{"compound": "WSeCl4", "space_group": "P-1, no. 2", "method": "HSE06+D3(BJ)", "lowest optical phonon at the zone centre (negative if imaginary) [cm⁻¹]": 39.44}
{"compound": "Mg2CdSc6In3", "space_group": "C2/m", "method": "PET-MAD-S 1.6 (machine-learned potential)", "lowest optical phonon at the zone centre (negative if imaginary) [cm⁻¹]": 49.73}
{"compound": "ZnRu3V2", "space_group": "P4/mmm, no. 123", "method": "PET-MAD-S 1.6 (machine-learned potential)", "lowest optical phonon at the zone centre (negative if imaginary) [cm⁻¹]": 94.40}
{"compound": "InAl3N2As2", "space_group": "P3m1", "system": "at 20 GPa", "method": "HSE06 hybrid DFT", "lowest optical phonon at the zone centre (negative if imaginary) [cm⁻¹]": 18.84}
{"compound": "Zn5S2Se3", "space_group": "I-4m2, no. 119", "method": "DFT (PBEsol)", "lowest optical phonon at the zone centre (negative if imaginary) [cm⁻¹]": 54.70, "mean lattice thermal conductivity at 300 K [W/(m K)]": 15.16, "lattice thermal conductivity across the c axis at 300 K [W/(m K)]": 16.96, "mean lattice thermal conductivity at 300 K with a single isotope of each element [W/(m K)]": 15.80}
{"compound": "MgMo2O4", "space_group": "Fd-3m", "system": "at 3 GPa", "method": "DFT (PBEsol)", "lowest optical phonon at the zone centre (negative if imaginary) [cm⁻¹]": -488.4}
{"compound": "Ag3Zn3Pd2La4", "space_group": "Fmm2, no. 42", "method": "DFT (PBEsol)", "lowest optical phonon at the zone centre (negative if imaginary) [cm⁻¹]": -28.08}
{"compound": "Ga5InSe5S", "space_group": "Cm, no. 8", "system": "2 GPa", "method": "rVV10", "lowest optical phonon at the zone centre (negative if imaginary) [cm⁻¹]": 51.53}